First-principles data

gaseous V(O)Et3⁻, doublet, anion of: triethyloxovanadium by ωB97X-D3(BJ) → largest C–V–O bond angle 117 °